First-principles data

HSE06 run on β-Si3N4 (P63/m), Fe on Si's site, charge 0, spin 2, about Cs symmetry, nucleus: N with 3 Si at 1.73 to 1.74 Å, 4.45 Å from the atom with the most spin (remark: the ground state is unsure) finished: isotropic hyperfine parameter A_iso of ¹⁴N = -0.48 MHz, ¹⁴N anisotropic hyperfine constant b (A∥ = a + 2b) = -0.33 MHz, ¹⁴N nuclear quadrupole coupling constant = -2.17 MHz, asymmetry parameter of the electric-field-gradient (EFG) tensor = 0.07, Voronoi spin population of the atom = -0.025 electrons, s-orbital spin population in the atom's PAW sphere = -0.001 electrons